DFT results

Lu3ScHfN4 (#8) by PET-OMat-S (machine-learned potential) → VRH shear modulus G 108.8 GPa, aggregate Young's modulus Y (VRH) 263.1 GPa, maximum zone-centre vibrational frequency of the computational cell 538.6 cm⁻¹, mixing enthalpy with respect to I4/m Sc4HfN4 and I4/m Lu4HfN4 8.826 meV atom⁻¹, Hill-averaged Poisson ratio 0.209, polycrystalline longitudinal elastic wave velocity vl 5.317 km s⁻¹